Task: estimate the r²SCAN result for orthorhombic Pd1 Zn2 (Cmcm).
Answer: states at the Fermi level 0.23 per eV per atom

Task: estimate the r²SCAN result for LaSnSi (Cmcm).
Answer: wavelength (dip in reflectance) 400 nm and reflectance (dip in reflectance) 46 %

Task: estimate the r2SCAN+rVV10 result for triclinic C18H20CdN6O8 (P-1).
Answer: electrons per atom (filled shells, N 2p) 3.4, band centre from the valence band top (filled shells, N 2p) -4.91 eV, electrons per atom (filled shells, H 1s) 0.6 and band centre from the valence band top (filled shells, H 1s) -6.39 eV

Task: estimate the r²SCAN result for monoclinic As1 Ge3 S2 Y6 (C2/m).
Answer: shear modulus 37.4 GPa, Young's modulus 96.4 GPa, Poisson ratio 0.29, density 5.13 g/cm³, hydrostatic bulk modulus 75.5 GPa and universal anisotropy index 2.1

Q: What does r2SCAN shifted to the HSE06 gap give for Li4Pu3AsS8 (R-3m)?
A: The theoretical onset above band gap is 0.27 eV, the onset of direct absorption at 10 per μm is 2.73 eV, the direct absorption at 589 nm is 0.00 per μm and the efficiency of an ideal solar cell 0.5 μm thick by direct absorption is 15.0 %.

Q: What does r²SCAN give for monoclinic Cs2 Eu1 F5 (C2/m)?
A: The hole mass (along b) is 27 m_e.

Q: What does r²SCAN give for tetragonal Al1 Ru2 Sn1 (P4/mmm)?
A: The states at the Fermi level is 0.32 per eV per atom.

Task: estimate the r²SCAN result for rhombohedral P3 Tl1 Zn4 (R-3m).
Answer: plasma frequency 1.22 eV, rms Fermi velocity 4.25 ×10⁵ m/s, resistivity times mean free path 149 ×10⁻¹⁶ Ω m², lowest plasma frequency 0.96 eV, highest plasma frequency 1.62 eV and resistivity times mean free path along best axis 88.8 ×10⁻¹⁶ Ω m²